A Ga atom (bonded to 5 O; 3.47 Å from the defect) at an O vacancy (charge +2; the missing O was bonded to 1 In, 2 Ga and 1 Zn; nearest metals Ga at 2.2 Å, Ga at 2.2 Å, In at 2.3 Å, Zn at 2.7 Å and In at 3.3 Å) in a-InGaZnO4 was studied in r²SCAN (remark: not checked against measurements; a learned potential made the glass; without the cell's charged background, about 0.2 eV higher per unit of positive charge; with the core hole its sign may differ), where its initial-state Ga 1s core-level binding energy shift relative to the Ga average in the defect-free film equals 0.31 eV and its ΔEB(Ga 1s, initial state) with respect to the same site in the defect-free cell equals -0.02 eV.
monoclinic (P21/c) Hf0.25Zr0.75O2 with uncompensated vacancies on 3.12% of the O sites (stress-free, one quasi-random Zr24Hf8O62 cell) was studied in GGA-PBEsol (remark: not checked against measurements), where its smallest pseudocubic lattice constant equals 5.118 Å, its intermediate pseudocubic lattice parameter equals 5.199 Å and its length of the longest pseudocubic cell edge equals 5.283 Å.
Within r²SCAN, W at the Σ11 (113)[1-10] symmetric tilt grain boundary in fcc Cu (most stable site, one solute atom per 0.85 nm²) is found to have a solute-to-nearest-Cu distance for the W solute of 2.56 Å, a Bader charge on the W solute atom of 0.59 e, a m_Hirshfeld of the W solute of 0.00 μB and an atomic volume of the W solute (Voronoi) of 12.7 Å^3.
The reaction SiHCl(g) + H* → SiH2Cl* (insertion in a surface bond) at a surface Si atom at a step's edge on H-saturated 4H-SiC(000-1) with single-bilayer steps (surface supercell of 2.62 nm²) was studied in transition-state theory on HSE06-D3(BJ)//r²SCAN+rVV10 (remark: not checked against measurements), where its log₁₀ of the rate of crossing the barrier from the gas, per free site, in s⁻¹, at p = 1 Torr and T = 1100 °C equals 3.8, its log₁₀ of the rate of crossing the barrier from the gas, per free site, in s⁻¹, at p = 1 Torr and T = 1350 °C equals 3.6, its log₁₀ of the rate of crossing the barrier from the gas, per free site, in s⁻¹, at p = 1 Torr and T = 1600 °C equals 3.4, its log10(k/s⁻¹) from the adsorbed state at 1100 °C equals 10.6, its log10(k/s⁻¹) from the adsorbed state at 1350 °C equals 10.9 and its log10(k/s⁻¹) from the adsorbed state at 1600 °C equals 11.1.